Ba2CeCu2Te5 in C2/m was studied in r²SCAN+rVV10 (remark: metallic, and in good metals electrons carry most of the heat), where its B/G ratio equals 2.03, its longitudinal speed of sound equals 3.24 km/s, its S-wave velocity VS equals 1.76 km/s, its Debye-averaged speed of sound equals 1.97 km/s, its Debye characteristic temperature equals 186 K and its minimum lattice contribution to the thermal conductivity equals 0.38 W/m-K.
cubic Pd₆In₂B in Fm-3m was studied in r2SCAN (remark: metallic, and in good metals electrons carry most of the heat), where its B/G ratio equals 4.43, its longitudinal speed of sound equals 4.43 km/s, its S-wave velocity VS equals 1.85 km/s, its Debye-averaged speed of sound equals 2.09 km/s, its Debye characteristic temperature equals 251 K and its minimum lattice contribution to the thermal conductivity equals 0.74 W/m-K.
K3SbTe3 in P213 was studied in r²SCAN+rVV10, where its B/G ratio equals 1.74, its longitudinal speed of sound equals 2.49 km/s, its S-wave velocity VS equals 1.42 km/s, its Debye-averaged speed of sound equals 1.58 km/s, its Debye characteristic temperature equals 138 K and its minimum lattice contribution to the thermal conductivity equals 0.26 W/m-K.
Within r2SCAN, orthorhombic Ti₅Ru₆Zn in Immm (remark: metallic, and in good metals electrons carry most of the heat) is found to have a B/G ratio of 2.18, a longitudinal speed of sound of 6.41 km/s, a S-wave velocity VS of 3.42 km/s, a Debye-averaged speed of sound of 3.82 km/s, a Debye characteristic temperature of 469 K and a minimum lattice contribution to the thermal conductivity of 1.3 W/m-K.